Calculated properties

InGaZnO4 in the amorphous state, O atom (neighbours Ga at 1.85 Å (which has 4 O), Zn at 2.05 Å (4 O), Zn at 2.13 Å (5 O), In at 2.15 Å (5 O); 3.01 Å from the defect) at an O vacancy (charge 0; the missing O was bonded to 1 In, 1 Ga and 1 Zn; nearest metals Ga at 1.8 Å, In at 2.1 Å, Zn at 2.4 Å, Ga at 2.8 Å and Ga at 3.2 Å) by r²SCAN with half a core hole (remark: such values missed their lab check; a learned potential made the glass; it may ionize in a larger cell) → E_onset(with defect) − E_onset(without defect) for the same atom's O K-edge absorption -0.14 eV, O K-edge XANES centroid shift (same atom, with defect minus without) -0.08 eV
the gas-phase abstraction Ti(N(CH3)2)4 + CH3 → Ti(CH3NCH2)(N(CH3)2)3 + CH4 by transition-state theory with Eckart tunneling on ωB97M-V//ωB97X-D3(BJ) (remark: not checked against measurements) → log10 of the high-pressure-limit rate constant (cm³ molecule⁻¹ s⁻¹) at 100 °C -16.9, log10 of the high-pressure-limit rate constant (cm³ molecule⁻¹ s⁻¹) at 200 °C -16.1, log10 of the high-pressure-limit rate constant (cm³ molecule⁻¹ s⁻¹) at 300 °C -15.5, log10 of the high-pressure-limit rate constant (cm³ molecule⁻¹ s⁻¹) at 400 °C -15.0
cyclo[C(CH2CH3)CH2CH2CHCHCH]* + * → cyclo[C(CH2CH3)CH2CHCHCHCH]* + H* over Ru(10-15) by harmonic transition-state theory on RPBE//rev-vdW-DF2 → log10(k1/s⁻¹), forward step, T = 200 °C 9.1, log10(k1/s⁻¹), forward step, T = 300 °C 9.7, log10(k1/s⁻¹), forward step, T = 400 °C 10.2, log10 of the reverse reaction rate per site in s⁻¹ at unit coverages and 300 °C 7.2, log10 of the reaction probability per incident gas molecule at 300 °C 0.0
α-cristobalite SiO2(101) with 4.9 single silanols per nm², Hf atom (in C3H11HfO6Ti; bonded to 4 O, and to 2 O of the surface) of the adsorbed product of the step Hf-O-H* + Ti(OMe)4 → Hf-O-Ti(OMe)3* + MeOH (earlier: HfCl4 binds at O-H and loses Cl as HCl, then H2O replaces the grafted group's Cl with OH, releasing HCl (three times)), coverage 0.61 per nm² by PBEsol ΔSCF on r²SCAN+rVV10 geometries (remark: not checked against measurements; the product may have lower forms; less sure for a transition metal in a compound) → ΔBE(Hf 4f7/2) vs. gas-phase HfCl4 (reference Hf bonded to 4 Cl) -1.81 eV
the gas-phase reaction Zn(OiPr)2 + H2O → Zn(OH)(OiPr) + iPrOH by transition-state theory on PBE0-D3(BJ) (remark: not checked against measurements; the saddle lies below the separated products; the reactants first form a complex; the barrier from the reactants' complex may be much higher) → log10 of the reaction frequency per molecule (s⁻¹) in 100 Pa of co-reactant at 200 °C 4.6, log10 of the reaction frequency per molecule (s⁻¹) in 100 Pa of co-reactant at 300 °C 4.2, log10 of the reaction frequency per molecule (s⁻¹) in 100 Pa of co-reactant at 400 °C 3.9
pristine β-Si3N4(0001), surface Si atom (bonded to 3 N, and to Cl of the adsorbate; 0.2 Å below the adsorbate-free surface's top heavy atom) beside reacted SiMe3Cl (split into C3H8Si (on N and Si), H (on N) and Cl (on Si)), θ = 0.67 nm⁻² by r²SCAN+rVV10 (remark: the surface is metastable, as it has a lower form; other products may be lower) → min. Si-N bond distance 1.72 Å, longest Si-N bond distance 1.78 Å, interatomic distance of the Si-Cl bond (substrate to adsorbate) 2.03 Å
surface reaction MoO2Br2* + B* ⟶ MoO2Br* + BBr* on the Mo(110) slab by harmonic transition-state theory on rev-vdW-DF2 (remark: this method missed its lab check on barriers) → log10 of the forward rate constant in s⁻¹ at 200 °C, per site at unit coverages 1.8, log10 of the forward rate constant in s⁻¹ at 300 °C, per site at unit coverages 3.7, log10 of the forward rate constant in s⁻¹ at 400 °C, per site at unit coverages 5.1, log10 of the reverse reaction rate per site in s⁻¹ at unit coverages and 300 °C 9.1
dissociative ionization of gaseous Ru(CO)4(PH3) by electron impact to give Ru(CO)3(PH3) + CO⁺ + 2 e⁻ by r²SCAN-D4//ωB97X-D3(BJ) (remark: not checked against measurements) → thermochemical reaction threshold ΔE(0 K) 15.37 eV